a-InGaZnO4 (cooling rate 3 K/ps), In atom (neighbours O at 2.04, 2.11, 2.16 and 2.24 Å; H at 1.78 Å; nearest metal In at 3.09 Å; 1.78 Å from the defect) at interstitial H (charge -1; as H on metal; nearest metals In at 1.8 Å, Ga at 1.9 Å, Ga at 2.5 Å, Ga at 2.8 Å and In at 3.8 Å) by HSE06 ΔSCF on r2SCAN geometries (remark: not checked against measurements; a learned potential made the glass; usually not the lowest form at this charge; includes a lasting rearrangement of the glass; without the cell's charged background, about 0.2 eV higher per unit of positive charge) -> In 3d chemical shift in binding energy, referenced to the average of all In sites in the defect-free film -0.11 eV